Relaxed structures from a DFT study of a Ge vacancy near the interface of SiO2 on Si0.75Ge0.25(001) strained to Si

They can include metastable forms and reference structures, such as a clean host or a free molecule. Learned potentials proposed many of the starting structures, and made any amorphous part.

A periodic cell (Ge19H6O69Si113, charge +2), relaxed in HSE06:
207
Lattice="10.8886 0 0 0 10.8886 0 0.5327 0.1803 30.2467" pbc="T T T"
O 2.829 8.162 0.191
O 8.339 2.678 0.293
Si 4.401 4.106 0.649
Si 1.674 7.069 0.626
Si 1.274 1.245 0.729
Si 9.147 9.072 0.747
Si 3.943 9.289 0.653
Si 7.253 1.542 0.787
Si 7.461 7.34 0.782
Si 9.454 3.744 0.87
Si 2.822 5.389 1.878
Si 8.317 5.484 1.99
Si 0.091 8.162 1.974
Si 5.587 8.161 1.958
Si 2.807 10.876 1.989
Si 5.668 2.731 2.057
Si 8.291 10.808 2.103
Si 0.058 2.571 2.207
Si 4.206 1.357 3.323
Si 1.512 4.032 3.334
Si 4.21 6.735 3.279
Si 6.99 4.097 3.404
Si 9.7 6.763 3.382
Si 1.462 9.498 3.357
Si 6.859 9.504 3.414
Si 9.616 1.226 3.526
Si 2.877 2.708 4.715
Si 2.863 8.118 4.661
Si 8.293 8.133 4.713
Si 8.303 2.696 4.777
Ge 0.134 5.359 4.762
Ge 5.521 5.38 4.754
Ge 5.497 10.857 4.783
Ge 0.113 10.758 4.853
Ge 1.52 1.337 6.143
Ge 1.528 6.775 6.134
Ge 6.942 6.768 6.135
Si 4.149 9.441 6.134
Ge 6.924 1.344 6.172
Si 4.181 4.008 6.176
Si 9.657 3.996 6.17
Si 9.6 9.411 6.202
Si 11.005 2.656 7.542
Si 2.843 5.374 7.545
Si 8.294 5.354 7.51
Si 5.529 8.111 7.504
Si 10.989 8.081 7.539
Si 2.837 10.808 7.521
Si 8.271 10.811 7.549
Si 5.542 2.676 7.558
Si 4.184 1.286 8.875
Si 9.63 1.301 8.894
Si 1.483 3.993 8.897
Si 6.95 4.004 8.893
Si 9.63 6.707 8.878
Si 4.189 6.758 8.891
Si 6.898 9.428 8.875
Si 1.469 9.452 8.871
Si 2.876 2.665 10.242
Si 2.834 8.129 10.246
Si 8.269 8.065 10.215
Si 8.296 2.656 10.281
Ge 10.946 5.308 10.286
Ge 5.557 5.359 10.263
Ge 5.499 10.761 10.263
Ge 10.975 10.787 10.275
Ge 1.52 1.302 11.643
Ge 6.909 1.255 11.634
Ge 1.484 6.729 11.622
Si 9.577 9.386 11.615
Si 4.226 3.974 11.66
Si 9.597 3.972 11.749
Ge 6.937 6.743 11.703
Si 4.135 9.432 11.711
Si 5.535 2.586 13.04
Si 11.046 2.639 13.042
Si 2.899 5.381 12.984
Si 10.905 8.023 12.979
Si 8.237 10.711 12.991
Si 8.196 5.299 13.146
Si 5.526 8.099 13.065
Si 2.824 10.819 13.099
Si 9.649 1.181 14.236
Si 1.605 4.017 14.332
Si 1.325 9.414 14.286
Si 9.579 6.716 14.432
Si 4.146 6.774 14.424
Si 6.834 9.47 14.441
Si 4.161 1.32 14.484
Si 6.881 3.845 14.5
Si 2.817 8.237 15.637
Si 10.879 10.706 15.65
Si 8.424 2.518 15.653
Ge 11.024 5.286 15.714
O 4.872 6.014 15.72
Si 3.2 3.042 15.797
Si 8.169 8.062 15.774
Ge 5.567 10.904 15.906
Si 5.197 4.438 16.067
O 1.072 0.765 16.439
Si 1.422 6.873 16.827
Si 10.099 3.522 16.958
Si 3.967 9.6 17.113
Si 9.321 9.685 17.145
Si 7.303 1.153 17.156
O 2.46 2.72 17.268
Si 0.97 2.042 17.434
O 5.74 4.421 17.62
O 8.312 10.852 17.685
Ge 7.168 7.345 17.781
H 3.033 10.479 17.862
H 9.637 3.96 18.285
O 1.078 7.315 18.325
O 6.865 2.121 18.4
O 9.908 8.923 18.468
Si 5.341 8.625 18.681
O 0.543 1.426 18.859
Si 6.428 3.612 18.865
O 7.705 4.528 19.32
Si 10.69 7.739 19.255
O 9.75 6.42 19.371
O 5.93 9.966 19.4
Si 8.181 6.048 19.604
O 4.802 7.607 19.83
O 5.42 3.477 20.093
Si 10.959 1.41 20.41
O 11.242 8.306 20.637
O 9.352 1.266 20.654
O 4.708 1.007 20.766
Si 5.64 10.594 20.881
O 0.534 2.821 20.999
O 0.74 10.958 21.044
O 7.852 6.469 21.112
Si 4.641 2.569 21.196
O 3.119 3.038 21.198
Si 4.606 7.844 21.444
O 7.056 0.132 21.484
Si 10.983 9.585 21.619
O 1.605 5.146 21.652
O 4.893 9.42 21.718
O 9.371 9.766 21.688
Si 8.62 0.314 21.766
Si 1.714 3.522 21.844
O 3.099 7.406 21.782
O 5.622 6.935 22.289
Si 7.079 6.29 22.541
O 5.338 2.739 22.633
Si 2.368 6.214 22.601
O 7.015 4.723 22.914
O 0.729 9.291 23.048
O 8.793 0.91 23.242
O 1.485 3.011 23.343
O 3.499 5.348 23.358
Si 6.217 3.555 23.717
O 1.386 6.848 23.694
O 7.802 7.107 23.712
H 1.929 3.404 24.1
Si 0.711 8.205 24.245
O 7.179 2.527 24.488
Si 8.096 1.206 24.669
O 10.106 7.84 24.651
O 5.281 4.251 24.831
Si 3.927 5.119 24.895
Si 8.666 7.304 25.071
O 7.203 10.81 25.133
O 2.714 4.248 25.533
O 1.494 8.816 25.485
O 4.135 6.543 25.601
O 9.294 1.508 25.7
O 8.77 5.869 25.817
O 8.018 8.437 26.023
O 5.485 8.817 25.954
Si 6.899 9.596 26.179
H 2.963 10.703 26.295
O 0.755 2.688 26.376
Si 4.593 7.661 26.681
Si 2.235 9.511 26.74
Si 2.016 3.581 26.838
Si 10.15 2.238 26.852
O 9.377 3.618 27.232
Si 8.986 5.192 27.276
O 3.293 8.396 27.301
O 3.116 2.649 27.553
O 5.284 4.179 27.665
O 6.895 10.245 27.659
O 1.599 4.778 27.82
O 5.441 6.854 27.807
O 1.129 9.948 27.837
O 10.332 1.147 28.043
O 5.343 1.474 28.02
O 10.174 6.028 28.013
O 7.608 5.339 28.091
Si 4.549 2.854 28.26
Si 6.031 5.451 28.363
Si 6.13 0.261 28.753
Si 0.586 5.513 28.831
Si 11.007 10.761 28.801
O 9.912 9.728 29.42
O 1.41 6.7 29.546
H 7.71 7.279 29.598
O 5.103 10.203 29.577
O 7.21 0.943 29.729
O 4.369 3.162 29.841
O 10.943 4.435 29.903
H 2.385 2.356 30.008
O 5.773 5.359 29.967
O 0.893 0.375 30.122

A periodic cell (Ge19H6O69Si113, charge +2), relaxed in HSE06:
207
Lattice="10.8886 0 0 0 10.8886 0 0.5327 0.1803 30.2467" pbc="T T T"
O 2.819 8.148 0.204
O 8.327 2.668 0.301
Si 1.665 7.056 0.642
Si 1.262 1.23 0.728
Si 4.376 4.103 0.661
Si 9.138 9.07 0.747
Si 3.925 9.281 0.672
Si 7.234 1.541 0.8
Si 7.453 7.334 0.786
Si 9.447 3.733 0.873
Si 2.81 5.381 1.901
Si 8.31 5.474 1.99
Si 0.078 8.153 1.98
Si 5.579 8.151 1.965
Si 2.786 10.862 2.005
Si 5.648 2.726 2.065
Si 8.278 10.8 2.107
Si 0.048 2.554 2.209
Si 4.193 1.343 3.333
Si 1.502 4.011 3.345
Si 4.209 6.724 3.294
Si 6.983 4.089 3.407
Si 9.691 6.75 3.389
Si 1.451 9.481 3.373
Si 6.852 9.489 3.423
Si 9.607 1.211 3.532
Si 2.868 2.69 4.728
Si 2.86 8.104 4.672
Si 8.287 8.118 4.723
Si 8.296 2.685 4.779
Ge 0.125 5.344 4.769
Ge 5.523 5.369 4.769
Ge 5.49 10.842 4.79
Ge 0.103 10.744 4.864
Ge 1.528 6.753 6.14
Si 4.146 9.424 6.148
Ge 1.514 1.315 6.16
Ge 6.922 1.33 6.174
Si 4.183 3.988 6.181
Si 9.651 3.978 6.178
Ge 6.944 6.755 6.156
Si 9.596 9.392 6.212
Si 8.297 5.333 7.528
Si 2.85 5.355 7.549
Si 5.528 8.1 7.524
Si 10.993 8.061 7.543
Si 2.835 10.784 7.539
Si 10.999 2.639 7.553
Si 5.54 2.652 7.565
Si 8.269 10.798 7.551
Si 4.191 1.256 8.888
Si 9.623 1.282 8.905
Si 1.498 3.968 8.896
Si 6.941 3.983 8.901
Si 4.186 6.738 8.905
Si 9.65 6.683 8.888
Si 1.468 9.422 8.889
Si 6.903 9.423 8.889
Si 2.884 2.636 10.247
Si 8.288 8.054 10.208
Si 8.281 2.633 10.288
Ge 5.553 5.339 10.277
Ge 10.988 5.29 10.292
Si 2.83 8.097 10.273
Ge 5.5 10.739 10.296
Ge 10.971 10.765 10.281
Ge 1.536 1.261 11.643
Si 9.587 9.359 11.629
Ge 6.896 1.251 11.675
Si 4.212 3.955 11.674
Si 9.62 3.95 11.712
Ge 1.511 6.691 11.68
Ge 6.951 6.741 11.683
Si 4.14 9.388 11.739
Si 11.044 2.604 13.006
Si 10.923 8.007 13.009
Si 8.223 10.67 12.994
Si 5.512 2.599 13.08
Si 2.929 5.336 13.061
Si 8.265 5.324 13.082
Si 5.539 8.049 13.088
Si 2.824 10.777 13.122
Si 9.682 1.115 14.189
Si 1.533 3.984 14.345
Si 1.395 9.32 14.349
Si 6.955 3.912 14.419
Si 4.138 1.294 14.506
Si 4.341 6.611 14.522
Si 9.562 6.736 14.46
Si 6.825 9.431 14.462
Si 8.45 2.515 15.535
Ge 10.987 5.277 15.732
Si 2.938 8.087 15.672
Si 10.856 10.618 15.653
Si 3.018 2.913 15.832
Si 8.126 8.038 15.844
Si 5.452 4.93 15.911
Ge 5.548 10.887 15.909
O 4.214 3.948 16.265
O 0.992 0.718 16.461
Si 1.424 6.839 16.842
Si 10.032 3.505 16.94
Si 7.271 1.248 17.045
Si 3.974 9.556 17.129
Si 9.234 9.719 17.153
O 2.33 2.631 17.307
Si 0.839 1.98 17.463
O 6.129 5.091 17.512
O 8.272 10.964 17.65
Ge 7.057 7.112 17.806
H 2.984 10.413 17.829
O 6.81 2.429 18.111
H 9.488 3.938 18.237
O 1.013 7.429 18.267
O 9.804 8.994 18.506
Si 6.481 3.889 18.723
Si 5.329 8.562 18.698
O 0.408 1.363 18.878
Si 10.665 7.842 19.251
O 5.999 9.896 19.376
O 7.757 4.584 19.455
O 9.779 6.497 19.452
Si 8.217 6.129 19.689
O 5.308 3.678 19.789
O 4.747 7.621 19.889
Si 10.908 1.462 20.446
O 4.826 1.135 20.511
O 0.407 8.42 20.596
O 9.307 1.339 20.722
Si 5.643 10.658 20.783
Si 4.671 2.696 20.949
O 0.535 2.899 20.925
O 3.127 3.084 21.038
O 0.712 0.165 21.138
O 7.844 6.596 21.17
O 7.029 0.153 21.479
Si 4.563 7.965 21.482
O 1.64 5.199 21.608
O 4.788 9.571 21.642
Si 10.97 9.641 21.626
O 9.352 9.781 21.631
Si 1.752 3.569 21.749
Si 8.591 0.318 21.778
O 3.07 7.509 21.851
O 5.418 2.895 22.36
O 5.625 7.135 22.359
Si 2.351 6.266 22.601
Si 7.062 6.433 22.596
O 6.975 4.868 22.961
O 0.668 9.303 23.062
O 1.579 3.007 23.237
O 8.784 0.826 23.28
O 3.49 5.406 23.347
Si 6.188 3.599 23.601
O 1.326 6.85 23.683
O 7.823 7.214 23.764
H 1.96 3.416 24.02
O 7.134 2.525 24.33
Si 0.705 8.225 24.262
Si 8.035 1.218 24.655
O 5.193 4.147 24.748
O 10.129 7.878 24.771
Si 3.903 5.102 24.875
Si 8.668 7.362 25.138
O 7.125 10.851 25.159
O 1.568 8.85 25.44
O 2.66 4.262 25.497
O 4.174 6.495 25.62
O 9.202 1.571 25.705
O 8.737 5.913 25.862
O 5.469 8.806 25.961
O 8.015 8.501 26.077
Si 6.859 9.624 26.202
O 0.719 2.684 26.347
H 3.002 10.704 26.372
Si 4.59 7.641 26.691
Si 2.248 9.505 26.749
Si 10.114 2.251 26.845
Si 1.974 3.59 26.807
O 9.377 3.643 27.252
Si 8.968 5.212 27.308
O 3.278 8.36 27.304
O 3.084 2.676 27.532
O 5.262 4.192 27.662
O 6.842 10.263 27.681
O 1.548 4.787 27.787
O 5.442 6.863 27.832
O 1.101 9.924 27.813
O 10.309 1.133 28.011
O 5.297 1.488 28.036
O 7.59 5.325 28.124
O 10.146 6.05 28.057
Si 4.509 2.875 28.256
Si 6.013 5.451 28.382
Si 6.084 0.28 28.775
Si 0.569 5.508 28.84
Si 10.991 10.754 28.78
O 9.9 9.729 29.42
O 1.415 6.676 29.559
H 7.699 7.276 29.603
O 5.064 10.218 29.6
O 7.175 0.957 29.741
O 4.327 3.186 29.835
O 10.94 4.415 29.904
H 2.39 2.349 30.029
O 5.752 5.357 29.985
O 0.892 0.378 30.088

A periodic cell (Ge19H6O69Si113, charge -1, net moment 1 μB), relaxed in HSE06:
207
Lattice="10.8886 0 0 0 10.8886 0 0.5327 0.1803 30.2467" pbc="T T T"
O 2.821 8.19 0.185
O 8.324 2.706 0.289
Si 1.668 7.093 0.632
Si 1.281 1.281 0.734
Si 4.41 4.128 0.654
Si 3.938 9.315 0.66
Si 7.245 1.565 0.796
Si 7.465 7.379 0.798
Si 9.158 9.11 0.769
Si 9.438 3.774 0.877
Si 2.825 5.415 1.88
Si 2.808 0.021 1.998
Si 8.317 5.518 2.005
Si 0.098 8.193 1.993
Si 5.585 8.198 1.97
Si 5.671 2.764 2.073
Si 8.29 10.844 2.12
Si 0.045 2.596 2.207
Si 4.204 1.393 3.344
Si 1.506 4.06 3.34
Si 4.209 6.77 3.293
Si 6.991 4.138 3.425
Si 9.699 6.798 3.403
Si 1.467 9.536 3.377
Si 6.855 9.541 3.433
Si 9.611 1.266 3.548
Si 2.873 2.748 4.734
Si 2.869 8.157 4.684
Si 8.294 8.174 4.735
Si 8.304 2.741 4.803
Ge 0.14 5.397 4.782
Ge 5.527 5.43 4.778
Ge 5.502 10.9 4.808
Ge 0.119 10.804 4.872
Ge 1.521 1.382 6.176
Ge 6.925 1.394 6.202
Si 9.659 4.042 6.199
Si 4.179 4.059 6.191
Ge 1.532 6.817 6.159
Ge 6.944 6.822 6.172
Si 4.153 9.485 6.165
Si 9.603 9.457 6.221
Si 8.301 5.406 7.545
Si 5.537 2.732 7.579
Si 11.01 2.71 7.578
Si 2.856 5.428 7.575
Si 10.995 8.131 7.561
Si 5.537 8.172 7.552
Si 2.844 10.855 7.556
Si 8.283 10.862 7.572
Si 4.188 1.345 8.908
Si 9.634 1.351 8.931
Si 1.499 4.048 8.928
Si 6.937 4.064 8.919
Si 4.191 6.815 8.936
Si 9.645 6.761 8.911
Si 1.472 9.497 8.906
Si 6.913 9.502 8.92
Si 8.284 8.125 10.248
Si 2.882 2.717 10.288
Si 8.282 2.713 10.299
Ge 5.558 5.419 10.313
Ge 10.986 5.378 10.319
Si 2.836 8.19 10.3
Ge 10.986 10.839 10.314
Ge 5.519 10.854 10.312
Ge 1.531 1.35 11.693
Ge 6.902 1.366 11.721
Si 4.207 4.043 11.718
Si 9.599 4.035 11.729
Ge 1.512 6.777 11.703
Ge 6.938 6.823 11.733
Si 9.591 9.441 11.661
Si 4.157 9.517 11.743
Si 11.004 2.686 13.036
Si 10.931 8.096 13.038
Si 8.225 10.765 13.022
Si 8.257 5.391 13.129
Si 2.942 5.454 13.089
Si 5.498 8.153 13.098
Si 5.55 2.735 13.152
Si 2.859 10.894 13.165
Si 9.652 1.205 14.266
Si 1.499 4.082 14.324
Si 1.469 9.383 14.35
Si 4.406 6.665 14.542
Si 9.57 6.792 14.472
Si 6.846 9.493 14.465
Si 4.193 1.425 14.578
Si 6.938 4.053 14.559
Si 10.932 10.68 15.627
Si 8.394 2.568 15.667
Ge 11.041 5.418 15.748
Si 2.883 8.056 15.675
Si 3.044 3.124 15.822
Si 8.136 8.078 15.838
Ge 5.569 10.917 15.953
O 4.042 4.374 16.078
Si 5.572 5.052 16.239
O 1.058 0.813 16.417
Si 10.083 3.602 16.909
Si 1.756 6.56 17.068
Si 3.966 9.536 17.099
Si 9.376 9.63 17.058
Si 7.353 1.122 17.188
O 2.38 2.745 17.296
Si 0.889 2.077 17.411
Ge 6.784 6.901 17.489
O 5.932 4.035 17.553
O 8.394 10.822 17.61
H 3.017 10.424 17.824
H 9.623 3.994 18.253
O 1.101 7.222 18.415
O 9.993 8.941 18.41
O 7.039 1.932 18.58
Si 5.361 8.471 18.595
O 0.471 1.435 18.84
Si 6.546 3.452 18.895
Si 10.652 7.678 19.175
O 9.619 6.433 19.258
O 7.746 4.42 19.436
Si 8.043 6.03 19.443
O 6.006 9.775 19.404
O 4.726 7.531 19.798
O 5.459 3.362 20.09
Si 10.916 1.33 20.375
O 11.118 8.187 20.64
O 4.716 0.895 20.725
O 9.315 1.196 20.662
Si 5.644 10.467 20.821
O 7.74 6.491 20.996
O 0.69 10.851 20.966
Si 4.66 2.457 21.15
O 0.524 2.685 21.072
O 3.131 2.932 21.184
Si 4.546 7.777 21.384
O 7.018 10.93 21.517
Si 10.932 9.491 21.565
O 1.589 5.027 21.657
O 4.847 9.345 21.696
O 9.335 9.709 21.748
Si 8.581 0.25 21.761
Si 1.733 3.403 21.84
O 3.035 7.348 21.765
O 5.539 6.871 22.28
Si 7.026 6.259 22.421
O 5.32 2.648 22.624
Si 2.32 6.146 22.563
O 6.979 4.689 22.834
O 0.73 9.235 22.998
O 8.763 0.885 23.234
O 1.562 2.919 23.367
O 3.461 5.316 23.353
Si 6.198 3.528 23.649
O 7.753 7.047 23.64
O 1.324 6.767 23.666
H 2.013 3.365 24.087
Si 0.67 8.148 24.179
O 7.179 2.545 24.473
Si 8.083 1.219 24.646
O 10.051 7.824 24.586
O 5.277 4.232 24.787
Si 3.937 5.112 24.866
Si 8.608 7.283 24.983
O 7.184 10.84 25.157
O 1.432 8.734 25.457
O 2.735 4.264 25.562
O 4.162 6.539 25.571
O 9.291 1.527 25.678
O 8.741 5.872 25.785
O 7.965 8.42 25.95
O 5.448 8.851 25.971
Si 6.882 9.602 26.167
H 2.905 10.647 26.203
O 0.758 2.71 26.389
Si 4.574 7.662 26.66
Si 2.18 9.465 26.68
Si 10.143 2.255 26.831
Si 2.026 3.595 26.849
O 9.366 3.635 27.212
Si 8.979 5.213 27.242
O 3.249 8.37 27.265
O 3.12 2.656 27.569
O 5.298 4.184 27.656
O 6.904 10.232 27.664
O 1.608 4.787 27.843
O 5.422 6.863 27.797
O 1.093 9.943 27.785
O 10.319 1.159 28.022
O 5.356 1.478 28.009
O 10.183 6.042 27.968
O 7.61 5.37 28.076
Si 4.564 2.861 28.259
Si 6.031 5.467 28.352
Si 6.139 0.263 28.751
Si 0.576 5.536 28.826
Si 11.017 10.782 28.778
O 9.931 9.769 29.438
O 1.391 6.726 29.548
H 7.72 7.317 29.611
O 5.101 10.217 29.572
O 7.21 0.957 29.73
O 4.402 3.171 29.838
O 10.907 4.468 29.891
O 5.776 5.376 29.954
O 0.961 0.418 30.05
H 2.4 2.431 30.056

A periodic cell (Ge19H6O69Si113, charge +1, net moment 1 μB), relaxed in HSE06:
207
Lattice="10.8886 0 0 0 10.8886 0 0.5327 0.1803 30.2467" pbc="T T T"
O 2.813 8.204 0.178
O 8.317 2.719 0.283
Si 4.409 4.132 0.643
Si 1.659 7.106 0.613
Si 3.931 9.328 0.643
Si 1.274 1.293 0.722
Si 7.242 1.574 0.783
Si 7.456 7.388 0.783
Si 9.15 9.117 0.756
Si 9.432 3.787 0.863
Si 2.817 5.426 1.859
Si 2.805 0.037 1.984
Si 8.308 5.531 1.992
Si 0.091 8.204 1.979
Si 5.577 8.211 1.954
Si 5.669 2.773 2.065
Si 8.287 10.855 2.106
Si 0.039 2.612 2.195
Si 4.197 1.409 3.33
Si 1.498 4.079 3.322
Si 4.197 6.785 3.27
Si 6.983 4.153 3.411
Si 9.689 6.814 3.387
Si 1.459 9.552 3.358
Si 6.846 9.556 3.414
Si 9.602 1.281 3.531
Si 2.864 2.768 4.715
Si 2.86 8.174 4.662
Si 8.284 8.191 4.716
Si 8.297 2.757 4.786
Ge 0.129 5.413 4.762
Ge 5.513 5.447 4.754
Ge 5.493 10.915 4.789
Ge 0.11 10.819 4.852
Ge 1.52 6.835 6.134
Ge 6.926 6.84 6.146
Si 4.141 9.502 6.142
Ge 1.507 1.403 6.151
Ge 6.914 1.41 6.181
Si 4.167 4.082 6.172
Si 9.648 4.061 6.179
Si 9.591 9.477 6.2
Si 8.281 5.425 7.515
Si 10.984 8.15 7.536
Si 5.525 8.194 7.528
Si 2.83 10.876 7.527
Si 10.996 2.726 7.556
Si 5.527 2.754 7.554
Si 2.84 5.45 7.555
Si 8.273 10.883 7.553
Si 4.171 1.369 8.875
Si 9.62 1.373 8.912
Si 1.481 4.066 8.905
Si 6.928 4.08 8.896
Si 4.176 6.844 8.911
Si 9.62 6.786 8.874
Si 1.456 9.525 8.877
Si 6.898 9.524 8.898
Si 8.277 8.153 10.224
Si 2.863 2.729 10.261
Si 8.269 2.731 10.284
Ge 5.543 5.44 10.276
Ge 10.942 5.389 10.276
Si 2.827 8.23 10.272
Ge 5.511 10.892 10.28
Ge 10.971 10.859 10.293
Ge 1.454 6.823 11.622
Si 9.568 9.477 11.646
Ge 1.514 1.364 11.678
Ge 6.891 1.385 11.71
Si 4.204 4.051 11.671
Si 9.582 4.051 11.718
Ge 6.933 6.835 11.693
Si 4.134 9.578 11.713
Si 10.985 2.695 13.027
Si 2.856 5.448 12.968
Si 10.912 8.123 13.012
Si 5.534 8.231 13.027
Si 8.21 10.792 13.029
Si 5.531 2.757 13.134
Si 8.227 5.402 13.117
Si 2.865 10.95 13.176
Si 9.624 1.247 14.28
Si 1.507 4.093 14.29
Si 4.22 6.808 14.295
Si 1.419 9.448 14.317
Si 9.526 6.837 14.432
Si 6.831 9.521 14.483
Si 4.194 1.493 14.606
Si 6.9 4.069 14.556
Si 10.914 10.729 15.643
Si 8.354 2.583 15.711
Ge 10.941 5.35 15.67
Si 2.906 8.17 15.66
Si 3.065 3.232 15.838
Si 8.097 8.069 15.851
Ge 5.557 10.956 15.972
O 4.03 4.549 16.142
O 1.065 0.844 16.427
Si 5.635 4.911 16.423
Si 1.442 6.816 16.813
Si 10.058 3.59 16.957
Si 3.967 9.596 17.147
Si 9.37 9.62 17.054
Si 7.348 1.103 17.245
O 2.366 2.835 17.286
Si 0.904 2.1 17.437
Ge 6.745 6.887 17.518
O 5.913 3.841 17.626
O 8.389 10.796 17.614
H 2.967 10.445 17.844
H 9.656 4.061 18.289
O 1.063 7.176 18.326
O 10.018 8.919 18.381
Si 5.316 8.459 18.636
O 7.087 1.853 18.677
O 0.499 1.456 18.856
Si 6.574 3.354 19.009
O 9.591 6.428 19.23
Si 10.633 7.661 19.179
O 7.759 4.385 19.428
O 5.996 9.741 19.419
Si 8.029 5.994 19.472
O 4.657 7.51 19.795
O 5.492 3.312 20.183
Si 10.941 1.3 20.401
O 11.162 8.156 20.607
O 9.339 1.145 20.661
O 4.734 0.852 20.764
Si 5.657 10.424 20.862
O 0.727 10.807 20.938
O 7.728 6.461 20.999
O 0.533 2.646 21.113
Si 4.654 2.404 21.229
O 3.131 2.889 21.195
Si 4.512 7.735 21.403
O 7.05 10.861 21.52
Si 10.977 9.455 21.568
O 1.589 4.985 21.689
O 4.848 9.295 21.708
O 9.379 9.664 21.736
Si 8.612 0.201 21.776
O 3.005 7.31 21.78
Si 1.744 3.365 21.886
O 5.518 6.808 22.244
Si 7.004 6.214 22.436
Si 2.316 6.102 22.606
O 5.298 2.594 22.697
O 6.968 4.638 22.808
O 0.783 9.179 22.983
O 8.786 0.846 23.236
O 1.597 2.867 23.403
O 3.478 5.282 23.366
O 7.707 7.017 23.644
Si 6.208 3.499 23.684
O 1.325 6.723 23.707
H 2.03 3.316 24.134
Si 0.659 8.113 24.19
O 7.215 2.526 24.474
O 10.015 7.811 24.502
Si 8.109 1.192 24.656
O 5.308 4.235 24.81
Si 3.953 5.097 24.889
Si 8.594 7.266 24.974
O 7.198 10.821 25.151
O 1.368 8.706 25.488
O 2.753 4.241 25.572
O 4.165 6.536 25.566
O 9.319 1.504 25.677
O 8.749 5.857 25.767
O 7.969 8.405 25.944
O 5.452 8.846 25.965
H 2.875 10.627 26.147
Si 6.887 9.59 26.168
O 0.76 2.714 26.393
Si 4.572 7.662 26.658
Si 2.163 9.459 26.674
Si 10.149 2.252 26.835
Si 2.03 3.589 26.864
O 9.356 3.625 27.204
Si 8.976 5.204 27.232
O 3.242 8.371 27.25
O 3.115 2.645 27.587
O 5.285 4.188 27.656
O 6.91 10.227 27.661
O 1.617 4.792 27.844
O 5.415 6.867 27.798
O 1.107 9.957 27.798
O 10.323 1.167 28.034
O 5.367 1.484 27.996
O 10.18 6.037 27.952
O 7.605 5.373 28.061
Si 4.565 2.857 28.259
Si 6.027 5.469 28.345
Si 6.143 0.266 28.739
Si 0.574 5.544 28.814
Si 11.017 10.786 28.782
O 9.926 9.769 29.43
O 1.379 6.743 29.536
H 7.711 7.323 29.598
O 5.097 10.226 29.56
O 7.209 0.957 29.727
O 4.41 3.161 29.842
O 10.907 4.483 29.888
H 2.385 2.44 30.036
O 5.78 5.379 29.951
O 0.943 0.416 30.072
